Calculated properties

When an O atom (bonded to 1 In and 2 Ga at 1.81 to 2.18 Å) in a-In–Ga–Zn–O with cation ratio In:Ga:Zn = 2:2:1 (defect-free, quenched sample 1) is calculated with HSE06 on r2SCAN geometries (remark: such values missed their lab check; a learned potential made the glass), the quadrupole coupling C_Q of ¹⁷O is 6.30 MHz. We ran LAK on r2SCAN geometries on an O atom (bonded to 3 Ga; 2.88 Å from the defect) at an O vacancy holding one H (charge +1; as H on metal; the missing O was bonded to 3 Ga; nearest metals Ga at 1.8 Å, Ga at 2.0 Å, Ga at 2.3 Å, Ga at 3.3 Å and Zn at 3.4 Å) in amorphous Ga-Zn oxide (Ga:Zn = 2:1) (remark: such values missed their lab check; a learned potential made the glass) and found that its quadrupole coupling C_Q of ¹⁷O is 5.91 MHz. When an O atom (bonded to 3 In and 1 Ga; 2.63 Å from the defect) at an O vacancy holding one H (charge -1; as H on metal; the missing O was bonded to 1 In, 1 Ga and 1 Zn; nearest metals In at 1.8 Å, Zn at 1.9 Å, Ga at 2.1 Å, In at 2.7 Å and In at 3.5 Å) in amorphous InGaZnO₄ (a-InGaZnO₄) is calculated with r2SCAN meta-GGA (remark: such values missed their lab check; a learned potential made the glass; it may ionize in a larger cell; metals trap two of the electrons, and in HSE06 such forms are almost never as stable as charge +1), the quadrupole coupling C_Q of ¹⁷O is 3.03 MHz and the field-gradient asymmetry η is 0.76. When an O atom (bonded to 2 In and 1 Ga; to 3 In and 1 Ga without the defect; 3.95 Å from the defect) at an O vacancy holding one H (charge -1; as H on metal; the missing O was bonded to 2 In and 1 Ga; nearest metals In at 1.4 Å, In at 1.9 Å, Ga at 2.2 Å, In at 3.4 Å and In at 3.4 Å) in In-Ga-O in the amorphous phase (In:Ga at. ratio 2:1) is calculated with HSE06 on r2SCAN geometries (remark: such values missed their lab check; a learned potential made the glass; metals trap two of the electrons, and in HSE06 such forms are almost never as stable as charge +1; the sign means little, as η is near 1), the quadrupole coupling C_Q of ¹⁷O is 2.41 MHz. When an O atom (bonded to 2 In and 1 Ga; 2.32 Å from the defect) at interstitial H (charge -1; as H on metal; nearest metals In at 1.8 Å, In at 2.0 Å, Ga at 2.1 Å, In at 2.6 Å and In at 3.5 Å) in amorphous In-Ga-Zn oxide (In:Ga:Zn = 4:2:3) is calculated with LAK on r2SCAN geometries (remark: such values missed their lab check; a learned potential made the glass; usually not the lowest form at this charge), the quadrupole coupling C_Q of ¹⁷O is 3.88 MHz. We ran HSE06 on r2SCAN geometries on an O atom (bonded to 4 Zn; 3.35 Å from the defect) at an O vacancy holding two H (charge 0; as two H on metals; the missing O was bonded to 1 Ga and 2 Zn; nearest metals Zn at 1.8 Å, Zn at 1.9 Å, Ga at 2.4 Å, Zn at 3.3 Å and Ga at 3.3 Å) in a-In–Ga–Zn–O with cation ratio In:Ga:Zn = 1:1:4 (remark: such values missed their lab check; a learned potential made the glass) and found that its quadrupole coupling C_Q of ¹⁷O is -1.86 MHz. When an O atom (bonded to 1 In and 2 Ga at 1.84 to 2.08 Å) in In-Ga-O in the amorphous phase (In:Ga at. ratio 1:1) (defect-free, quenched sample 4) is calculated with r2SCAN meta-GGA (remark: such values missed their lab check; a learned potential made the glass), the quadrupole coupling C_Q of ¹⁷O is 5.55 MHz and the field-gradient asymmetry η is 0.45. When an O atom (bonded to 1 In and 3 Zn; 2.68 Å from the defect) at interstitial H (charge -1; as H on metal; nearest metals Zn at 1.6 Å, Zn at 1.7 Å, Zn at 2.6 Å, Zn at 2.6 Å and Zn at 2.8 Å) in In-Zn-O in the amorphous phase (In:Zn at. ratio 1:3) is calculated with LAK on r2SCAN geometries (remark: such values missed their lab check; a learned potential made the glass; usually not the lowest form at this charge; includes a lasting rearrangement of the glass), the quadrupole coupling C_Q of ¹⁷O is 2.44 MHz. When an O atom (bonded to 2 In and 1 Ga; to 3 In and 1 Ga without the defect; 3.34 Å from the defect) at interstitial H (charge -1; as a hydroxyl; nearest metals Zn at 2.4 Å, In at 2.7 Å, In at 2.8 Å, Ga at 2.8 Å and Ga at 3.0 Å) in a-In–Ga–Zn–O with cation ratio In:Ga:Zn = 1:3:2 is calculated with HSE06 on r2SCAN geometries (remark: such values missed their lab check; a learned potential made the glass; it may ionize in a larger cell; metals trap two of the electrons, and in HSE06 such forms are almost never as stable as charge +1), the quadrupole coupling C_Q of ¹⁷O is 4.79 MHz. We ran LAK on r2SCAN geometries on an O atom (bonded to 2 In and 2 Ga; to 2 In and 1 Ga without the defect; 3.33 Å from the defect) at an O vacancy (charge 0; the missing O was bonded to 2 In and 2 Zn; nearest metals In at 1.3 Å, In at 1.8 Å, Zn at 2.3 Å, Zn at 2.7 Å and Ga at 3.5 Å) in a-In–Ga–Zn–O with cation ratio In:Ga:Zn = 2:1:1 (remark: such values missed their lab check; a learned potential made the glass; includes a lasting rearrangement of the glass) and found that its quadrupole coupling C_Q of ¹⁷O is -2.07 MHz. We ran r2SCAN with semicore states on an O atom (bonded to 2 In, 1 Ga and 1 Zn at 1.86 to 2.30 Å) in amorphous In-Ga-Zn oxide (In:Ga:Zn = 3:1:1) (defect-free, quenched sample 3) (remark: such values missed their lab check; a learned potential made the glass) and found that its quadrupole coupling C_Q of ¹⁷O is -2.44 MHz. We ran LAK on r2SCAN geometries on an O atom (bonded to 1 In and 2 Ga; 3.07 Å from the defect) at interstitial H (charge -1; as a hydroxyl; nearest metals In at 2.7 Å, In at 2.7 Å, In at 2.7 Å, Ga at 2.8 Å and In at 3.2 Å) in In-Ga-O in the amorphous phase (In:Ga at. ratio 3:1) (remark: such values missed their lab check; a learned potential made the glass; metals trap two of the electrons, and in HSE06 such forms are almost never as stable as charge +1; includes a lasting rearrangement of the glass) and found that its quadrupole coupling C_Q of ¹⁷O is 4.62 MHz. When an O atom (bonded to 3 Ga; 2.85 Å from the defect) at an O vacancy (charge 0; the missing O was bonded to 4 Ga; nearest metals Ga at 1.8 Å, Ga at 2.1 Å, Ga at 2.3 Å, Ga at 2.3 Å and Ga at 3.2 Å) in In-Ga-O in the amorphous phase (In:Ga at. ratio 1:2) is calculated with HSE06 on r2SCAN geometries (remark: such values missed their lab check; a learned potential made the glass), the quadrupole coupling C_Q of ¹⁷O is 7.14 MHz. When an O atom (bonded to 1 In, 1 Ga and 1 Zn; 2.67 Å from the defect) at an O vacancy holding one H (charge -1; as H on metal; the missing O was bonded to 1 In and 2 Ga; nearest metals Ga at 1.9 Å, In at 2.5 Å, Ga at 2.7 Å, In at 3.0 Å and In at 3.6 Å) in a-In–Ga–Zn–O with cation ratio In:Ga:Zn = 1:2:1 is calculated with r2SCAN meta-GGA (remark: such values missed their lab check; a learned potential made the glass; metals trap two of the electrons, and in HSE06 such forms are almost never as stable as charge +1; includes a lasting rearrangement of the glass), the quadrupole coupling C_Q of ¹⁷O is 5.69 MHz and the field-gradient asymmetry η is 0.35. We ran HSE06 on r2SCAN geometries on an O atom (bonded to 3 In; 3.29 Å from the defect) at interstitial H (charge -1; as a hydroxyl; nearest metals Zn at 2.3 Å, In at 2.5 Å, In at 2.6 Å, In at 2.6 Å and In at 2.8 Å) in a-In–Ga–Zn–O with cation ratio In:Ga:Zn = 4:1:1 (remark: such values missed their lab check; a learned potential made the glass; it may ionize in a larger cell; metals trap two of the electrons, and in HSE06 such forms are almost never as stable as charge +1) and found that its quadrupole coupling C_Q of ¹⁷O is 4.77 MHz. We ran r2SCAN meta-GGA on an O atom (bonded to 1 Ga and 2 Zn at 1.85 to 1.95 Å) in a-In–Ga–Zn–O with cation ratio In:Ga:Zn = 1:1:2 (defect-free, quenched sample 5) (remark: such values missed their lab check; a learned potential made the glass) and found that its quadrupole coupling C_Q of ¹⁷O is 4.39 MHz and its field-gradient asymmetry η is 0.12. When an O atom (neighbours Ga at 1.88 Å (which has 5 O), Zn at 2.08 Å (5 O), In at 2.09 Å (5 O), Zn at 2.19 Å (5 O); 3.2 Å from the defect) at an O vacancy holding one H (charge +1; as H on metal; the missing O was bonded to 3 In; nearest metals In at 2.1 Å, In at 2.2 Å, In at 2.6 Å, Zn at 3.3 Å and Zn at 3.5 Å) in amorphous In-Ga-Zn oxide (In:Ga:Zn = 3:1:2) is calculated with LAK on r2SCAN geometries (remark: such values missed their lab check; a learned potential made the glass), the quadrupole coupling C_Q of ¹⁷O is 3.33 MHz and the field-gradient asymmetry η is 0.78. We ran HSE06 on r2SCAN geometries on an O atom (bonded to 2 In and 2 Zn at 1.89 to 2.21 Å) in In-Zn-O in the amorphous phase (In:Zn at. ratio 1:1) (defect-free, quenched sample 2) (remark: such values missed their lab check; a learned potential made the glass) and found that its quadrupole coupling C_Q of ¹⁷O is -2.18 MHz. We ran r2SCAN meta-GGA on an O atom (bonded to 2 In, 1 Ga and 1 Zn; 3.20 Å from the defect) at interstitial H (charge +1; as a hydroxyl; nearest metals Ga at 2.4 Å, Zn at 2.5 Å, Ga at 3.1 Å, In at 3.2 Å and Zn at 3.7 Å) in a-In–Ga–Zn–O with cation ratio In:Ga:Zn = 3:2:1 (remark: such values missed their lab check; a learned potential made the glass) and found that its quadrupole coupling C_Q of ¹⁷O is 4.08 MHz and its field-gradient asymmetry η is 0.76. We ran r2SCAN with semicore states on an O atom (bonded to 4 In at 2.11 to 2.32 Å) in a-In–Ga–Zn–O with cation ratio In:Ga:Zn = 5:1:3 (defect-free, quenched sample 4) (remark: such values missed their lab check; a learned potential made the glass) and found that its quadrupole coupling C_Q of ¹⁷O is 3.18 MHz.